First-principles data

Calculations on the Ru-doped Σ5 (001) twist grain boundary of fcc Cu (1.56 solute atoms per nm²) with DFT (r2SCAN) (remark: this method missed its lab check) yield a segregation energy from its most stable site in bulk Cu (negative if bound) (most stable site) of -0.09 eV.